DFT results

Compound & Symmetry & Method & Magnetization M [Bohr magnetons per atom] \\
\hline
BaYCuFeO5 & P4mm & DFT (r2SCAN) & 0.00 \\